Computed values

AgAlTeS in Cc by r²SCAN+rVV10 and r²SCAN -> elastic stiffness constant C11 84.8 GPa, elastic stiffness constant C12 39.5 GPa, elastic stiffness constant C13 51.3 GPa, elastic stiffness constant C22 87.5 GPa, elastic stiffness constant C23 53.3 GPa, elastic stiffness constant C33 70.4 GPa
Mg2InVO6 in R3 by r2SCAN -> elastic stiffness constant C15 -7.4 GPa
wurtz-kesterite Ag2CdSnS4 by r²SCAN+rVV10 and r²SCAN -> elastic stiffness constant C46 0.4 GPa
InAl7N8 in Cm by r2SCAN -> elastic stiffness constant C44 117 GPa, elastic stiffness constant C55 108 GPa, elastic stiffness constant C66 107 GPa, elastic stiffness constant C15 1.1 GPa, elastic stiffness constant C25 2.6 GPa, elastic stiffness constant C35 1.1 GPa
HgZnS2 in Cm by r2SCAN -> elastic stiffness constant C44 29.2 GPa, elastic stiffness constant C55 24.2 GPa, elastic stiffness constant C66 16.8 GPa, elastic stiffness constant C15 2.3 GPa, elastic stiffness constant C25 7.1 GPa, elastic stiffness constant C35 -10.8 GPa
ZrSe2 in P63mc by r²SCAN+rVV10 and r²SCAN -> elastic stiffness constant C11 116 GPa, elastic stiffness constant C12 25.1 GPa, elastic stiffness constant C13 9.3 GPa, elastic stiffness constant C33 35.2 GPa, elastic stiffness constant C44 7.0 GPa
CaNb3O8 in Cm by PBEsol+U -> elastic stiffness constant C11 223 GPa, elastic stiffness constant C12 96.2 GPa, elastic stiffness constant C13 91.6 GPa, elastic stiffness constant C22 292 GPa, elastic stiffness constant C23 70.8 GPa, elastic stiffness constant C33 264 GPa
KPrSiSe4 in P21 by r²SCAN+rVV10 and r²SCAN -> elastic stiffness constant C11 58.3 GPa, elastic stiffness constant C12 15.1 GPa, elastic stiffness constant C13 13.6 GPa, elastic stiffness constant C22 54.9 GPa, elastic stiffness constant C23 10.3 GPa, elastic stiffness constant C33 37.1 GPa
Ca4Mg4Fe3H22 in P-43m by r2SCAN -> elastic stiffness constant C11 126 GPa, elastic stiffness constant C12 35.7 GPa, elastic stiffness constant C44 49.6 GPa
wurtzite BeTe by r2SCAN -> elastic stiffness constant C11 121 GPa, elastic stiffness constant C12 33.7 GPa, elastic stiffness constant C13 20.8 GPa, elastic stiffness constant C33 140 GPa, elastic stiffness constant C44 35.3 GPa
Ag2InBS4 in I-4 by r2SCAN -> elastic stiffness constant C11 96.5 GPa, elastic stiffness constant C12 63.2 GPa, elastic stiffness constant C13 65.0 GPa, elastic stiffness constant C33 89.8 GPa, elastic stiffness constant C44 16.0 GPa, elastic stiffness constant C66 27.7 GPa
Al3Sn(BO3)4 in R32 by r²SCAN and HSE06 -> elastic stiffness constant C11 436 GPa, elastic stiffness constant C12 181 GPa, elastic stiffness constant C13 95.3 GPa, elastic stiffness constant C33 266 GPa, elastic stiffness constant C44 77.8 GPa, elastic stiffness constant C14 17.0 GPa